formula & symmetry & case & functional & remark & electron affinity [eV] \\
\hline
Hf$_2$TiS$_4$Se$_2$ & C2/m, #12 & atomically thin sheet, 1-layer & optPBE-vdW & - & 5.60 \\
uranyl metaborate & - & neutral vacant oxygen site (Va$_\text{O}$) (next to 1 U) in a sheet, periodic cell with 27 atoms & LDA+U & doubtful & 4.84 \\
(010) CaLaCuTe$_3$ surface & P2$_1$/m, #11 & 8.6 Å slab & r²SCAN+rVV10 & - & 3.21 \\
(001) SrH$_4$N$_2$ surface & I4$_1$/amd, #141 & 13.6 Å slab & PBEsol+D3(BJ) & - & 1.94 \\
BaHfSe3 & Cmcm & (010) surface, 10.7 Å film & PBEsol & - & 4.21 \\
ordered HfS$_{1.5}$Se$_{0.5}$ & Pm, #6 & atomically thin sheet, 3L & optB88-vdW & doubtful & 5.28 \\
(11-20) CsAcS$_2$ surface & R-3m, #166 & 11.1 Å slab & r2SCAN & - & 1.48 \\
Sb6SeTe8 & - & neutral Te vacancy (site 2 of 4) in a sheet, 30-atom cell & HSE12 & - & 4.13 \\
(11-20) Ti$_2$Ru$_3$Sb$_2$ surface & R3m, #160 & 10.9 Å slab & HSE06 & - & 3.87 \\
(010) Cu$_3$O$_2$F$_2$ surface & P2$_1$/c, #14 & 9.0 Å slab & r2SCAN & - & 5.20 \\
KCuO2 & Cmcm & (100) surface, 6.7 Å film & HSEsol & - & 3.01 \\
Cs$_2$MoOF$_5$ & - & slab model of the (100) surface, t$_{film}$ ≈ 10 Å, surface ∥ parent {110}_cubic & PBEsol & - & 3.46 \\
(100) In$_2$GaPSb$_2$ surface & I-4m2, #119 & 10.9 Å slab & r²SCAN+SOC & - & 4.00 \\
(100) Pb$_2$SnSe$_3$ surface & Cmmm, #65 & 9.1 Å slab & HISS & - & 3.57 \\
MgHg2SSe2 & Cmc21 & (010) surface, 10.9 Å film & HSE06 & - & 4.38 \\
InI2 & Pnna & (001) surface, 5.5 Å film & HSE06 & - & 3.48 \\
(001) SrHN surface & Cmcm, #63 & 13.6 Å slab & TM & - & 1.44 \\
platinum ditelluride & C2/m, #12 & atomically thin sheet, 1-layer & HSE06+D3(BJ) & doubtful: this k-mesh is coarse for a metal & 4.00 \\
Hf$_4$S$_5$SeTe$_2$ & Pm, #6 & atomically thin sheet, 2L & SCAN+rVV10 & doubtful & 4.94 \\
(100) ordered SrSe$_{0.8}$Te$_{0.2}$ surface & I4/m, #87 & 19.9 Å slab & GAM & - & 2.31 \\
(001) CsVSe$_2$ surface & C2/c, #15 & 10.6 Å slab & PBEsol & - & 3.66 \\
(11-20) ordered ZnS$_{0.75}$Te$_{0.25}$ surface & R3m, #160 & 5.9 Å slab & r²SCAN+D3(BJ)-ATM & - & 3.45 \\
(110) ordered Mg$_{0.5}$Zn$_{0.5}$S surface & Pmn2$_1$, #31 & 10.1 Å slab & v2-sregTM & - & 3.28 \\
(110) Cs$_2$KCrBr$_6$ surface & Fm-3m, #225 & 15.7 Å slab & HSE12 & - & 3.68 \\